Calculated properties

Formula  Symmetry  Case  Theory  Remark  ¹⁷O quadrupolar coupling constant CQ [MHz]  Atomic spin population (Voronoi partitioning) [electrons]
corundum (Al2O3)  -  Ca_Al-H_i associate, charge +2, spin 1, about C1 symmetry, nucleus: O with 4 Al at 1.88 to 2.12 Å and 1 O at 2.14 Å, 7.11 Å from the atom with the most spin  r2SCAN on HSE06 geometries  -  -7.02  0.418
monoclinic HfO2  P2_1/c  Nb_Hf-O_i associate, charge 0, spin 1/2, about C1 symmetry, nucleus: O with 1 O at 2.03 Å and 3 Hf at 2.08 to 2.20 Å, 2.03 Å from the atom with the most spin  r2SCAN on HSE06 geometries  this charge is never the stable one  -4.01  0.386